Calculated properties

| compound | symmetry | system | theory | remark | result |
|---|---|---|---|---|---|
| β-Ga2O3 | C2/m | Na on Ga's site, charge -1, spin 1/2, on the Ga site with 6 O at a mean 2.00 Å, about C1 symmetry, nucleus: Ga with 4 O at 1.81 to 1.90 Å, 1.9 Å from the atom with the most spin | r2SCAN on HSE06 geometries | - | quadrupole coupling eQVzz/h of ⁶⁹Ga 22.9 MHz; net spin on the atom (in its Voronoi cell) -0.006 electrons |
| hexagonal gallium nitride | - | gallium vacancy neighboring a substitutional oxygen impurity at the nitrogen site, charge 0, spin 1, about Cs symmetry, nucleus: Ga with 4 N at 1.93 to 1.94 Å, 1.93 Å from the atom with the most spin, mean of 2 alike | PBEsol on HSE06 geometries | the ground state is unsure | quadrupole coupling eQVzz/h of ⁶⁹Ga 6.06 MHz; net spin on the atom (in its Voronoi cell) 0.002 electrons |
| IGZO | P2/m, #10 | substitutional iron impurity at the gallium site, Ga and Zn ordered in rows, charge +1, spin 2, about Cs symmetry, nucleus: Ga with 5 O at 1.87 to 2.15 Å, 3.32 Å from the atom with the most spin, mean of 2 alike | r2SCAN on HSE06 geometries | the sign means little, as η is near 1 | quadrupole coupling eQVzz/h of ⁶⁹Ga -7.82 MHz |